Calculated properties

Within DD-PBE0 on HSE06 geometries, iridium substituting for aluminum in sapphire (aluminium oxide) (charge +1, spin 1/2, about C3 symmetry, nucleus: Ir with 6 O at 1.97 to 1.99 Å, part of the defect and with the most spin) is found to have an integrated spin magnetization in the atom's Voronoi volume of 0.739 electrons. SiMe3(NMe2) adsorbed on bare Cu(110) (coverage 0.93 per nm², intact) was studied in r2SCAN+rVV10, where its net atoms-in-molecules (Bader) charge on the adsorbate equals -0.01 e and its adsorption-induced work function change equals -1.22 eV. A Cl atom (in Cl3Si; bonded to Si, and to Mg of the surface; Cl-Si 2.19 Å, Cl-surface Mg 2.67 Å; one of 2 alike) of the adsorbed product of the step Si2Cl6 → SiCl3* + SiCl3* (SiCl3 = trichlorosilyl) on bare MgO(100) (coverage 0.71 per nm²) was studied in r2SCAN ΔSCF on r2SCAN+rVV10 geometries (remark: its lab check passed, but had no case like this; the product may have lower forms), where its Cl 2p3/2 binding energy (referenced to the vacuum level of the adsorbate-free surface, calibrated to one measured line) equals 203.26 eV. an O vacancy near the interface of nitrided SiO2 on Si(110) (3.4 Å into the amorphous SiO2 from interface 1, at a site bonded to 2 Si) was studied in HISS (remark: one site in one model; shallow levels aren't counted), where its stable charge state throughout the Si band gap equals 0.00 e.